| Compound | Symmetry | System | Method | Energy of substitution [eV] |
|---|---|---|---|---|
| MoTi | No. 221 | substitutional vanadium on the Mo site, 1 out of 16 | MACE-MPA-0 (machine-learned potential) | 0.26 |
| In2AlN3 | P3m1 | Hg substituting for Al, 1 in 4 | SevenNet-l3i5+D3(BJ) (machine-learned potential) | 4.79 |
| 2H-WS2 | No. 194 | substitutional P on the S site (P_S), +2% biaxial strain in the (0001) plane, 1/16 doping | PET-MAD-S 1.6+D3(BJ) (machine-learned potential) | 1.56 |
| GaFe | No. 221 | substitutional Pb on the Ga site (Pb_Ga), 1 out of 16 | SevenNet-l3i5 (machine-learned potential) | 2.59 |